{"compound": "hexagonal Mo3CrC2N2(11-20) slab", "space_group": "P-6m2", "system": "5.6-Å-thick slab", "method": "PBE", "remark": "doubtful", "work function Φ [eV]": 4.12}